Q: What does r²SCAN give for the Ru2Si/Ga2AsP(110) interface?
A: The interfacial energy σ is 0.15 J m-2.

Q: What does r²SCAN give for HfAgAu (space group I4mm)?
A: The zz component of the Au electric-field-gradient tensor in its principal axis system is -6.12 ×10²¹ V/m², the η of the EFG at Au is 0.00, the magnitude of the Au quadrupole coupling constant is 81.0 MHz and the highest Au NQR frequency is 40.5 MHz.